First-principles data

HSE06 (relaxed in HSE06) predicts that oxygen interstitial (O_i) in amorphous In-Ga oxide with In:Ga = 1:2 (site geometry at q = 0: peroxide, O(1)–Ga 1.88, 2.12 Å, O(2)–Ga 2.00, 2.01 Å, EF = EC, ½O2 reference) (remark: a learned potential made the glass; not checked against measurements, and a related check on crystals missed; one site in one model; includes a lasting rearrangement of the glass) has an energy of formation for charge state -1 of -0.45 eV and an energy of formation for charge state -2 of -2.01 eV.
RPBE//rev-vdW-DF2 gives PF(ads) on Pt(111) (remark: the same calculation in rev-vdW-DF2 missed its lab check) an E_form (ref. HF(g), PH3(g), H2(g)) of -2.03 eV.
r2SCAN gives a Ge vacancy near the interface of pseudomorphic Si0.75Ge0.25 on Si(001) (2.1 Å into the Si0.75Ge0.25 from interface 1, at a site bonded to 4 Si, Fermi level at the VBM of Si0.75Ge0.25, against Ge) (remark: one site in one model; not checked against measurements) a formation energy for a defect charge of -2 of 4.47 eV.
RPBE//rev-vdW-DF2 predicts that SiFCH3(ads) on Si-terminated WSi2(112), tetragonal phase (remark: the same calculation in rev-vdW-DF2 missed its lab check) has an E_form using CH4, SiH4, HF and H2 gases as references of -0.89 eV.
HISS gives a Si vacancy near the interface of SiO2 on the polar faces of 4H-SiC (0.7 Å into the 4H-SiC from interface 1, the Si face, (0001), of 4H-SiC against SiO2, at a site bonded to 3 C + 1 O, Fermi level at the VBM of 4H-SiC, against Si) (remark: one site in one model; includes a wider rearrangement of the stack; its rebonding leaves an atom further out short of a bond; a broken-symmetry spin state; not checked against measurements) a formation energy for a defect charge of -1 of 10.13 eV.
r2SCAN gives F on O's site in amorphous In-Zn oxide (In:Zn = 2:1) (at an O site originally bonded to Zn at 1.90 Å, In at 2.05 Å, In at 2.08 Å, Fermi level at the conduction band minimum, against ½F2 and ½O2) (remark: a learned potential made the glass; not checked against measurements; one site in one model) an energy of formation for charge state +1 of -1.71 eV.
r2SCAN+rVV10//rev-vdW-DF2 predicts that CH3N(CH3)NH* on N/Ti-terminated TiN(100) (remark: the same calculation in rev-vdW-DF2 missed its lab check) has an E_form (ref. CH4(g), NH3(g), H2(g)) of 2.44 eV.
rev-vdW-DF2 gives the C adatom on Co/Si-terminated CoSi(100) at an initial Si adatom coverage of 15.4 nm⁻² (slab cell with a surface area of 1.17 nm²) (remark: this method missed its lab check on clean surfaces; the surface itself rearranges) an energy of formation from CH4(g) and H2(g) of 1.46 eV and a ΔΔE_ads vs. clean surface (positive = weaker binding) of -1.10 eV.
HSE06 predicts that chlorine interstitial (Cl_i) in amorphous In-Ga oxide with In:Ga = 1:5 (form at this site for q = -1: chloride ion, bonds: Cl–Ga 2.27 Å and Cl–Ga 2.60 Å, EC − EF = 0 eV, reference: ½Cl2) (remark: a learned potential made the glass; not checked against measurements; one site in one model) has an energy of formation for charge state -1 of -0.16 eV.
HSE06 (relaxed in HSE06) gives interstitial Cl in amorphous In-Ga-Zn oxide (In:Ga:Zn = 10:1:1) (at a site where it rests at charge -1 as a chloride ion, with Cl bonded to Ga at 2.30 Å, In at 2.79 Å, In at 2.90 Å, In at 2.93 Å, Fermi level at the conduction band minimum, against ½Cl2) (remark: a learned potential made the glass; not checked against measurements; one site in one model; includes a lasting rearrangement of the glass) an energy of formation for charge state -1 of -0.37 eV.
rev-vdW-DF2 gives adsorbed SiFI2 on Si–Ti-terminated C54-TiSi2(131) (lattice constants ordered a < b < c) (remark: this method missed its lab check) an E_form using HF, SiH4, HI and H2 gases as references of -5.14 eV.
r2SCAN gives an O vacancy near the interface of SiO2 on the polar faces of GaN (2.5 Å inside the a-SiO2 layer, measured from interface 1 with the Ga-face (0001) of GaN, site bonded to 2 Si atoms, with the Fermi level at the GaN VBM and the O2 molecule as the chemical-potential reference) (remark: one site in one model; a lower state of another sort isn't counted; the defect moves or rebonds away from this site; a charge may be bound only by the small cell; not checked against measurements) a formation energy for a defect charge of +2 of 3.21 eV.
optB88-vdW//rev-vdW-DF2 predicts that Mo(PF3) adsorbed on Mo/N-terminated β-Mo2N(001) (remark: the same calculation in rev-vdW-DF2 missed its lab check) has an E_f (vs. Mo(s), HF(g), PH3(g), H2(g)) of -1.05 eV.
optB88-vdW//rev-vdW-DF2 predicts that CH3N(C)CHC(ads) on Co(0001) (remark: the same calculation in rev-vdW-DF2 missed its lab check) has an E_form (ref. CH4(g), NH3(g), H2(g)) of 4.74 eV.
optB88-vdW//rev-vdW-DF2 predicts that atomic Si adsorbed on Si-terminated tetragonal MoSi2(112) precovered with 14.5 O per nm² (slab cell with a surface area of 1.24 nm²) (remark: the same calculation in rev-vdW-DF2 missed its lab check on clean surfaces; the surface itself rearranges; the layer rearranges into a higher form than its reference, and a lower one may exist; the layer has a lower arrangement that the search missed; may include a further rebuilding of the surface) has an energy of formation from SiH4(g) and H2(g) of 1.90 eV and a ΔΔE_ads vs. clean surface (positive = weaker binding) of 1.92 eV.
PBEsol gives the Al adatom on fcc Al(100) (without surface reconstruction) (remark: not checked against measurements) an E_form vs. bulk of 0.52 eV.
rev-vdW-DF2 predicts that cyclo[C(C(CH2)(CH3))CHCHC(CH3)(O)CHCH](ads) on Ru(10-11) (remark: this method missed its lab check) has an E_form (ref. CH4(g), H2O(g), H2(g)) of 6.46 eV.
HSE06 predicts that interstitial-type H defect near the boundary of non-crystalline HfO2 on non-crystalline InGaZnO4 (a-HfO2, 0.5 Å from interface 1, 1 O (q = +1) or 1 In + 1 Zn (q = -1) neighbors, EF at a-InGaZnO4 VBM, chemical potential from the H2 molecule) (remark: one site in one model; not checked against measurements) has a formation energy for a defect charge of +1 of -3.36 eV and a formation energy for a defect charge of -1 of 4.37 eV.
rev-vdW-DF2 gives Ta(CH3C(CH2)(CH3)N)/TaSi2(10-12) (Si-terminated) (remark: this method missed its lab check) an E_f (vs. Ta(s), CH4(g), NH3(g), H2(g)) of 2.10 eV.
HSE06 gives F on O's site in amorphous InGaZnO4 of low density (5.24 g/cm³) (mean over sites, Fermi level at the conduction band minimum, against ½F2 and ½O2) (remark: a learned potential made the glass; not checked against measurements; some of its traps are shallow in r2SCAN, and may ionise in a larger cell) an energy of formation for charge state -1 of 0.26 eV.
rev-vdW-DF2 predicts that CCCHCHCC* on Al/Ir-terminated IrAl(110) (remark: this method missed its lab check) has an energy of formation from CH4(g) and H2(g) of 8.43 eV.
optB88-vdW//rev-vdW-DF2 predicts that MoHO2F adsorbed on Mo(110) (remark: the same calculation in rev-vdW-DF2 missed its lab check) has an E_f (vs. Mo(s), HF(g), H2O(g), H2(g)) of -4.20 eV.
optB88-vdW//rev-vdW-DF2 gives adsorbed C2H5 on NiAl(110) (mixed Al/Ni termination, CN precoverage 4.3 nm⁻²) (slab cell with a surface area of 0.94 nm²) (remark: the same calculation in rev-vdW-DF2 missed its lab check on clean surfaces; the search may have missed a lower arrangement of the layer) an energy of formation from CH4(g) and H2(g) of 1.31 eV and a ΔΔE_ads vs. clean surface (positive = weaker binding) of -0.11 eV.
r2SCAN gives interstitial oxygen in amorphous indium gallium zinc oxide (In:Ga:Zn = 1:3:2) (at a site where it rests at charge 0 as a peroxide ion, with O bonded to Ga at 1.87 Å, Zn at 2.13 Å, In at 2.46 Å, and O bonded to In at 2.18 Å, In at 2.26 Å, Fermi level at the conduction band minimum, against ½O2) (remark: a learned potential made the glass; not checked against measurements, and a related check on crystals missed; a single hole may be bound too weakly; one site in one model) an energy of formation for charge state -1 of -0.20 eV.